r2SCAN with spin–orbit coupling run on strontium hafnium nitride (Sr7HfN6) in Pbcn, No. 60 finished: valence spin splitting = 0.00 meV, valence spin splitting coefficient α = 0.00 eV Å, conduction spin splitting = 0.00 meV, conduction spin splitting coefficient α = 0.00 eV Å
r2SCAN+rVV10 run on α-bismuth(I) bromide in C2/m, No. 12 finished: energy above hull = 13 meV/atom, cohesive energy = 2.54 eV/atom, density = 6.92 g/cm³, formation energy with spin-orbit coupling = -0.496 eV/atom